TiFe$_{2}$In(110) surface (space group P4/mmm, #123), 6.4-Å-thick slab
functional: BEEF-vdW
remark: doubtful
magnetic moment: 0.7 μ_B/atom

TiCo4Ni (space group F-43m)
functional: DFT-r2SCAN
remark: doubtful
magnetic moment: 1.0 μ_B/atom

RePtFe$_{2}$ (space group C2/m, #12)
functional: BLYP
remark: not the ground state
magnetic moment: 0.4 μ_B/atom

HfZr$_{2}$Cr$_{2}$N$_{5}$(001) surface (space group C2/m, #12), 9.8-Å-thick slab
functional: DFT-HSE06
magnetic moment: 0.6 μ_B/atom

VFe4S4 (space group I4/m)
functional: DFT-r2SCAN
magnetic moment: 1.1 μ_B/atom

Ba$_{2}$VO$_{4}$(001) surface (space group I4/mmm, #139), 6.6-Å-thick slab
functional: MS0
magnetic moment: 0.1 μ_B/atom

LaNi9In2 (space group P4/mbm)
functional: r2SCAN+rVV10
magnetic moment: 0.3 μ_B/atom

PtNi$_{2}$(001) surface (space group I4$_{1}$/amd, #141), 16.5-Å-thick slab
functional: DFT-PBEsol
magnetic moment: 0.6 μ_B/atom

LiCrBr$_{4}$ (space group P2/m, #10)
functional: LDA+U
magnetic moment: 0.5 μ_B/atom

Tm$_{2}$Ni$_{2}$Al (space group Immm, #71)
functional: HISS
magnetic moment: 0.8 μ_B/atom

Mg$_{4}$MnSTe$_{4}$(100) surface (space group I$\bar{4}$, #82), 19.7-Å-thick slab
functional: DFT-PBEsol
magnetic moment: 0.5 μ_B/atom

KRuO$_{3}$(010) surface (space group P2$_{1}$/c, #14), 8.2-Å-thick slab
functional: r2SCAN+D3(BJ)-ATM
magnetic moment: 0.2 μ_B/atom

Co$_{3}$Si (space group Cmcm, #63)
functional: r2SCAN+rVV10
magnetic moment: 0.9 μ_B/atom

Fe8Ir (space group C2/m)
functional: EV93
magnetic moment: 2.3 μ_B/atom

Rb2MnHgCl6 (space group R-3)
functional: HSE12s
remark: not the ground state
magnetic moment: 0.5 μ_B/atom

wolframite-type iron tungstate(001) surface, 7.4-Å-thick slab
functional: r2SCAN+rVV10
magnetic moment: 0.7 μ_B/atom